DFT results

monoclinic CsAlSe2 [C2/c, #15], (001) surface plane, 16.6 Å thin film by HSE06 → EA 2.19 eV
YZnAsO [R-3m], (11-20) surface, 7.8 Å film by r2SCAN+D3(BJ)-ATM → EA 2.76 eV
Ga2SeS [R3m], sheet, 1 layer by rev-vdW-DF2 (remark: doubtful) → EA 3.98 eV
NiCuC4N4, neutral v_C in a sheet, 20 atoms per supercell by r2SCAN (remark: doubtful) → EA 6.18 eV
Pb5SSe3Te [Cm], (010) surface, 6.5 Å film by r2SCAN → EA 3.88 eV
orthorhombic Zr3TiO8 [Cmmm, #65], (100) surface plane, 10.1 Å thin film by HSE06 → EA 4.28 eV
CdHg4Se3Te2 [Imm2], (100) surface, 4.5 Å film by r2SCAN → EA 4.10 eV
monoclinic BaAgSbSe3 [P2_1/m, #11], (010) surface plane, 10.6 Å thin film by PBEsol → EA 3.53 eV
tetragonal TlGaSe2 [I4/mcm, #140], (100) surface plane, 4.0 Å thin film by r2SCAN → EA 4.67 eV
orthorhombic TlO4Cl [Pnma, #62], (010) surface plane, 8.6 Å thin film by PBEsol → EA 2.77 eV
trigonal MgPb2S2Se [P3m1, #156], (11-20) surface plane, 6.1 Å thin film by EV93 → EA 3.20 eV
orthorhombic BiNO4 [Aem2, #39], two-dimensional crystal, number of layers: 1 by rVV10 → EA 5.48 eV
rhombohedral CaZrNi2Sb2 [R3m, #160], (11-20) surface plane, 6.5 Å thin film by PBEsol → EA 3.86 eV
hexagonal SnGe [P6_3/mmc, #194], (0001) surface plane, 14.1 Å layer with hydrogen surface passivation by r2SCAN → EA 4.41 eV
CaS2O6 [R3], sheet, 1 layer by HSE06+D3 → EA 1.81 eV
trigonal Ga2AlAs3 [P31m, #157], (10-10) surface plane, 18.0 Å thin film by LDA → EA 4.24 eV
monoclinic Na2CN2 [C2/m, #12], (010) surface plane, 4.9 Å thin film by r2SCAN → EA 1.17 eV
tetragonal In4GaP5 [I-4, #82], (100) surface plane, 18.3 Å thin film by PBEsol → EA 3.76 eV
InAlPAs [Pmn21], (100) surface, 8.2 Å film by r2SCAN+rVV10 → EA 3.97 eV
tetragonal SrSeO4 [I4_1/a, #88], (001) surface plane, 12.1 Å thin film by r2SCAN → EA 3.12 eV
Rb2NiSb2, slab cut parallel to the (100) plane, ~7 Å thick, indexed on the ordered crystal's axes, outermost Sb replaced by As by LDA → EA 1.47 eV
monoclinic SrGaTaO5 [C2/c, #15], (110) surface plane, 10.4 Å thin film by PBEsol → EA 2.35 eV
Bi5SbSe3Te6, neutral Se_Te (site 4 of 6) in a sheet, 30 atoms per supercell by mTASK (remark: doubtful) → EA 4.12 eV
Bi2Sb2STe5 [P2/m], sheet, 2 layers by HSE06+D3 → EA 4.42 eV